Simulation summary

crystal & space group & case & theory & remark & result \\
\hline
ordered Rb$_{0.5}$K$_{0.5}$ZnP & P$\bar{3}$m1, #164 & (11$\bar{2}$0) slab, 10.1 Å thick film & r2SCAN+rVV10 & - & conduction band minimum below the vacuum level 2.32 eV \\
SrRhO$_6$I & P312, #149 & neutral Rh$_{i}$, periodic cell with 27 atoms & r²SCAN & - & largest host-atom relaxation distance 0.665 Å \\
ordered Rb$_{0.5}$K$_{0.5}$CdAs & P$\bar{3}$m1, #164 & (11$\bar{2}$0) slab, 9.0 Å thick film & HISS & doubtful: it includes the strain energy of another functional's geometry & specific surface energy 0.47 J/m² \\
rocksalt TaC & Fm$\bar{3}$m, #225 & - & r²SCAN & - & electronic density of states near the Fermi level (within about 0.4 eV) 0.300 states/eV per atom \\
Ag2HgSnSSe3 & Cm & Au substitutional on Hg, 1 of 4 replaced & r²SCAN & - & cell length a 8.368 Å; lattice constant b 8.463 Å; unit-cell edge length c 7.376 Å; average distance from the dopant site to its 4 nearest neighbors 2.578 Å; lattice volume change on a per-atom basis -1.136 % \\
PtAuBi$_2$ & R$\bar{3}$m, #166 & (11$\bar{2}$0) slab, 8.0 Å thick film & r²SCAN & - & specific surface energy 0.71 J/m² \\
ordered Hf$_{0.5}$Zr$_{0.25}$Ti$_{0.25}$PdGe$_2$ & I4mm, #107 & - & GGA-PBEsol & - & electronic density of states near the Fermi level (within about 0.4 eV) 0.537 states/eV per atom; Hill shear modulus 69.52 GPa; Hill Young's modulus E$_H$ 177.8 GPa; max. Γ phonon freq. (computed cell) 244.3 1/cm; energy of mixing ΔE$_{mix}$ (reference states: HfTiPd$_2$Ge$_4$ and HfZrPd$_2$Ge$_4$, both in space group P4mm) 5.687 meV atom⁻¹; Poisson's ratio ν$_H$ in the Hill approximation 0.279 \\
trirutile ZnTa$_2$O$_6$ & - & Ni$_{Zn}$, sublattice concentration 1/4 & r²SCAN & - & ΔE$_{sub}$ 0.83 eV \\
LaY$_2$Ir$_7$Cu$_2$ & C2/m, #12 & - & r²SCAN & - & electronic density of states near the Fermi level (within about 0.4 eV) 0.675 states/eV per atom \\
SrAl$_2$Te$_4$ & P4/nbm, #125 & - & BLYP & - & hole effective mass (harmonic mean over directions) 0.578 m_e \\
Ag$_7$Al & I4/mmm, #139 & (100) slab, 4.0 Å thick film & LDA & doubtful: it includes the strain energy of another functional's geometry & specific surface energy 1.45 J/m² \\
CaCrMoO6 & Cm & - & GGA-PBEsol & - & net spin moment 0.22 μ_B/atom \\
ordered Al$_{0.5}$In$_{1.5}$O$_3$ & Imm2, #44 & - & GGA-PBEsol & - & E$_{form}$ -1.77 eV per atom \\
Pb$_2$CdS$_3$ & Imm2, #44 & (100) slab, 10.6 Å thick film & PET-MAD-S 1.6 (machine-learned potential) & - & specific surface energy 0.48 J/m² \\
Cd3Zn2S5 & C2 & (100) surface, 13.4 Å film & PET-OMat-S+D3(BJ) (machine-learned potential) & - & specific surface energy 0.97 J/m² \\
Au$_5$Ag & Amm2, #38 & neutral O$_{i}$, 36-atom host supercell, Ag-rich regime & SevenNet-0 (machine-learned potential) & - & E$_f$ 0.79 eV \\
Ag$_4$CuS$_2$ & R$\bar{3}$m, #166 & (0001) slab, 14.2 Å thick film & GGA-PBEsol & - & specific surface energy 0.18 J/m² \\
Co$_3$Se$_4$O$_{10}$Cl$_2$ & C2/m, #12 & neutral V$_{Se}$, 38-atom host supercell, chemical potentials taken from the elemental phases & GGA-PBEsol & - & E$_f$ 1.79 eV \\
FePbO3 & R-3 & - & rev-vdW-DF2 & - & net spin moment 0.40 μ_B/atom \\
RbKSr2I6 & R3 & Se substituting for I (site 1 of 2), 1 in 18 & GGA-PBEsol & - & total spin magnetic moment of the cell 1 μ_B; largest local magnetic moment (spin contribution) 0.680 μ_B \\
Sc$_6$ZnBi$_2$ & P$\bar{6}$2m, #189 & (10$\bar{1}$0) slab, 6.7 Å thick film & HSE06 & - & workfunction 3.33 eV \\
V$_3$Mo$_3$Si$_2$ & R32, #155 & (10$\bar{1}$0) slab, 9.7 Å thick film & GGA-PBEsol & - & calculated bandgap energy 0.00 eV \\
MoNi$_5$ & P$\bar{6}$2m, #189 & - & PET-OMat-S (machine-learned potential) & - & compression modulus 216 GPa \\
NbRh$_2$Al$_3$ & P4/mmm, #123 & (110) slab, 4.2 Å thick film & rev-vdW-DF2 & doubtful: the k-mesh, or the interpolation on it, may be too coarse & workfunction 4.65 eV \\